* CoAu6Si [P4/mmm]: SevenNet-0 (machine-learned potential) (remark: doubtful: it relaxed to a cell whose proportions differ from the given one's by over 8%) highest phonon frequency at q = 0 for the cell used in the calculation 194.0 cm-1
* trigonal ordered WSe1.5Te0.5 [P-3m1]: PET-MAD-S 1.6+D3(BJ) (machine-learned potential) highest phonon frequency at q = 0 for the cell used in the calculation 308.0 cm-1, energy measured from that of the P3m1 ordering with an unlike-pair fraction of 6% -0.788 meV atom⁻¹
* cubic potassium tantalate: PBEsol highest phonon frequency at q = 0 for the cell used in the calculation 919.3 cm-1
* rhombohedral MnSe (manganese selenide) [R-3m], (11-20) in-plane biaxial strain of -2%: SevenNet-0 (machine-learned potential) highest phonon frequency at q = 0 for the cell used in the calculation 195.1 cm-1, strain-induced change in total energy 6.828 meV atom⁻¹, average in-plane stress (σxx + σyy)/2 (tensile > 0) -2.775 GPa
* simple cubic antimony: PET-MAD-S 1.6 (machine-learned potential) highest phonon frequency at q = 0 for the cell used in the calculation 58.77 cm-1